1. alpha-titanium nitride bromide (Pmmn): MACE-MPA-0+D3(BJ) (machine-learned potential) lowest zone-centre optic mode frequency (negative when imaginary) 70.81 1/cm
2. Pb2CoMnGd2 (P-4m2): MACE-MPA-0 (machine-learned potential) lowest zone-centre optic mode frequency (negative when imaginary) 21.51 1/cm